DFT results

optB86b-vdW gives bilayer ZrSe2 at 0° twist with the stacking sequence AbC AbC (site order: bottom to top, uppercase = anion) (remark: not checked against measurements; sensitive to the choice of valence shells) an interlayer spacing between the facing atomic planes of 2.969 Å.
r²SCAN+rVV10 gives a vdW bilayer of InSe with zero twist angle and AbbA BccB stacking (out-of-plane pressure of 1 GPa, stacking labeled bottom to top, anions in uppercase) (remark: not checked against measurements) an interlayer spacing between the facing atomic planes of 2.947 Å, an electrostatic potential step (vacuum above minus below) of -3.5 mV, an interlayer shear mode of rigid layers of 15.9 cm-1, an interlayer breathing mode of rigid layers of 28.9 cm-1, a mean electrostatic potential at the upper layer's atoms minus the lower's of -4.1 mV and an electron transfer from the lower layer to the upper of 0.51 ×10¹² cm⁻².
LDA predicts that an antiparallel bilayer of GaSe-type AlTe on InSe in AbbA BaaB stacking (stacking written from the bottom layer up, anion sites capitalized, lattice mismatch fully accommodated by strain) (remark: not checked against measurements) has an interlayer spacing between the facing atomic planes of 3.154 Å, an electrostatic potential step (vacuum above minus below) of 162.7 mV, an interlayer shear mode of rigid layers of 13.0 cm-1 and an interlayer breathing mode of rigid layers of 25.9 cm-1.
optB86b-vdW gives an antiparallel bilayer of GaS in AbbA BaaB stacking (sites lettered from the bottom, anions in capitals) (remark: not checked against measurements; sensitive to the choice of valence shells) an interlayer spacing between the facing atomic planes of 3.150 Å.
rev-vdW-DF2 predicts that an antiparallel bilayer of HfSe2 in AbC AcB stacking (under a vertical pressure of 4 GPa, sites lettered from the bottom, anions in capitals) (remark: not checked against measurements; sensitive to the choice of valence shells) has an interlayer spacing between the facing atomic planes of 2.748 Å.
optB86b-vdW gives an R-stacked bilayer of trigonal prismatic MoSe2 with the top-layer anions directly above the bottom-layer metal atoms (biaxial strain of +2%, stacking sequence read from the bottom up, capital letters denote anions) (remark: not checked against measurements; sensitive to the choice of valence shells) an interlayer spacing between the facing atomic planes of 3.125 Å.
rev-vdW-DF2 gives a bilayer of α-In2Se3-type Ga2S3 (fourfold side down) in AbBcA BcCaB stacking (site order: bottom to top, uppercase = anion) (remark: not checked against measurements; sensitive to the choice of valence shells) an interlayer spacing between the facing atomic planes of 3.064 Å.
optB86b-vdW predicts that an antiparallel bilayer of HfS2 on H-MoTe2 in AbA BaC stacking (sites lettered from the bottom, anions in capitals, strained to a common lattice) (remark: not checked against measurements; rough, as the gap is nearly or fully closed; sensitive to the choice of valence shells) has an interlayer spacing between the facing atomic planes of 3.260 Å.
LDA gives a bilayer of H-MoSTe (Te-Mo-S from the bottom) on WSe2 in AbA BcB stacking (stacking written from the bottom layer up, anion sites capitalized, lattice mismatch fully accommodated by strain) (remark: not checked against measurements) an interlayer spacing between the facing atomic planes of 3.322 Å, an electrostatic potential step (vacuum above minus below) of -1368.9 mV, an interlayer shear mode of rigid layers of 15.6 cm-1 and an interlayer breathing mode of rigid layers of 26.4 cm-1.
rev-vdW-DF2 predicts that bilayer α-In2Se3 with AcBbA BcCaB stacking (tetrahedral sides facing each other) (out-of-plane pressure of 2 GPa, stacking labeled bottom to top, anions in uppercase) (remark: not checked against measurements; a layer's own planes slip at some shifts, so it may keep its form only by symmetry; sensitive to the choice of valence shells) has an interlayer spacing between the facing atomic planes of 2.728 Å.
LDA predicts that a parallel two-layer stack with GaS (AbbA) below and SnS2 (BcA) above (stacking written from the bottom layer up, anion sites capitalized, lattice mismatch fully accommodated by strain) (remark: not checked against measurements) has an interlayer spacing between the facing atomic planes of 2.947 Å, an electrostatic potential step (vacuum above minus below) of -70.6 mV, an interlayer shear mode of rigid layers of 18.0 cm-1 and an interlayer breathing mode of rigid layers of 32.3 cm-1.
optB86b-vdW gives a bilayer of α-In2Se3-type In2S3 (fourfold side up) on α-In2Se3-type In2S3 (fourfold side down) in AbBcA BcAaB stacking (site order: bottom to top, uppercase = anion) (remark: not checked against measurements; sensitive to the choice of valence shells) an interlayer spacing between the facing atomic planes of 2.856 Å.
LDA predicts that a pair of parallel-oriented MoSi2N4 septuple layers stacked AbBcBbA BcCaCcB from bottom to top (site order: bottom to top, uppercase = anion) (remark: not checked against measurements) has an interlayer spacing between the facing atomic planes of 2.999 Å, an electrostatic potential step (vacuum above minus below) of 135.6 mV, an interlayer shear mode of rigid layers of 16.7 cm-1, an interlayer breathing mode of rigid layers of 27.8 cm-1 and a mean electrostatic potential at the upper layer's atoms minus the lower's of 132.1 mV.
rev-vdW-DF2 predicts that bilayer SnSe2 (antiparallel, AbC AcB stacking) (biaxial strain of -4%, stacking sequence read from the bottom up, capital letters denote anions) (remark: not checked against measurements; sensitive to the choice of valence shells) has an interlayer spacing between the facing atomic planes of 3.032 Å.
LDA predicts that parallel-stacked bilayer H-MoTe2 (AbA BcB) (biaxial strain of -1%, stacking sequence read from the bottom up, capital letters denote anions) (remark: not checked against measurements) has an interlayer spacing between the facing atomic planes of 3.359 Å, an electrostatic potential step (vacuum above minus below) of -62.6 mV, an interlayer shear mode of rigid layers of 17.7 cm-1, an interlayer breathing mode of rigid layers of 24.9 cm-1, a splitting of the top two valence bands at K of 76 meV and a mean electrostatic potential at the upper layer's atoms minus the lower's of -57.6 mV.
LDA gives monolayer WSSe (S-W-Se from bottom to top) on monolayer WSe2 with AbA BcB stacking (stacking written from the bottom layer up, anion sites capitalized, lattice mismatch fully accommodated by strain) (remark: not checked against measurements) an interlayer spacing between the facing atomic planes of 2.948 Å, an electrostatic potential step (vacuum above minus below) of 508.2 mV, an interlayer shear mode of rigid layers of 18.9 cm-1 and an interlayer breathing mode of rigid layers of 27.6 cm-1.